Calculated properties

Task: estimate the r2SCAN+rVV10 result for Na2MgBr4 (Pbam).
Answer: average volume per atom 26.1 A^3/atom

Q: What does r2SCAN+D4 give for LuSb24As7S48 (Cm)?
A: The crystal density is 4.41 g/cm3 and the decomposition energy (negative if stable) is 18 meV atom⁻¹.

Task: estimate the DFT-PBEsol result for AlZnHf (Imma).
Answer: net magnetic moment μ 0.00 Bohr magnetons per atom

Task: estimate the DFT-r2SCAN result for the CuCa3Sr(001) surface (P2_1/m).
Answer: surface energy γ 0.38 J m-2